First-principles data

Compound, Symmetry, System, Functional, Remark, Mean electron mass [m_e], measured
MgBi2O4, C2/m, at 6 GPa, GGA-PBEsol, doubtful, 0.74, -
Li3SbS3, R-3, +1% biaxial strain in the (0001) plane, r²SCAN, -, 0.94, -
monoclinic Br3Se, Cm, constrained to the TeBr3 lattice, HSE06+D3, doubtful, 2.05, -
SbPS2Se2, P1, -, TASK, -, 0.32, -
monoclinic Cl4CsIn2Tl, P2/m, -, HSE, doubtful, 0.43, -
rhombohedral AgCNO, R3m, constrained to the NaNCO lattice, r²SCAN, -, 0.64, -
monoclinic Cs2PbS4Zn2, C2/m, -0.8% equibiaxial strain in (001), r²SCAN, -, 0.50, -
CuGa2PS2, I-4m2, -, AM05, -, 0.13, -
trigonal carborundum, P3m1, -2% strain applied along the [1-100] axis, r²SCAN, -, 0.35, unstrained SiC (phase not stated): electron mass = 0.6 m_e (mean value)
tetragonal Na2Se4SnZn, I-42m, external pressure of 4 GPa, WC, -, 0.39, -
orthorhombic dimagnesium tricarbide, Pnnm, external pressure of 3 GPa, mTASK, -, 0.46, -
C8H10N2O6, P1, at 1.5 GPa, r2SCAN+D3(BJ), -, 3.91, -